Computed values

pristine Co(0001), ordered monolayer of the phosphonic acid C6H6F9O3P (R-PO(OH)2 → RPO3H* + ½ H2, R = 1H,1H,2H,2H-perfluorohexyl); rev-vdW-DF2 (remark: this kind of calculation missed its lab check); most stable coverage by energy per molecule (among 2.72, 3.17 and 3.81) 3.81 molecules/nm²
Al3Pt2 [P-3m1, trigonal], suspended 0.75 nm diameter [10-10]-oriented nanowire, 20 atoms per unit cell, composition Al12Pt8, T = 300 K, transport along the wire axis; RPBE on rescaled r2SCAN geometries (remark: not checked against measurements; partly reconstructed from the ideal cut; a lower structure may have been missed; gapped, so only thermal carriers conduct and the value is very unsure); Sharvin conductance 0.564 G₀; ballistic conductance per unit cross-sectional area 0.0974 ×10¹⁵ S/m²; ratio of ballistic conductance per cross-sectional area to that of the bulk 0.205; conductivity ratio σ/σ_bulk assuming equal, constant relaxation times 0.0366